DFT results

Calculations on Ir on Ta's site in amorphous TaN (mean over sites) with r2SCAN (remark: a learned potential made the glass) yield a Bader charge of Ir of 0.00 e, a Bader volume of Ir of 17.2 Å³, a magnetic moment of Ir of 0.0 μB and a distance from Ir to its nearest atom of 2.10 Å.